Computed values

Ta2Mo3 (I4/mmm) by PET-OMat-S (machine-learned potential) -> lowest optical phonon at the zone centre (negative if imaginary) 88.42 cm⁻¹
Zr5Pt3 (P-4m2) by r2SCAN meta-GGA -> density of states within about 0.2 eV of the Fermi level 0.651 states/eV per atom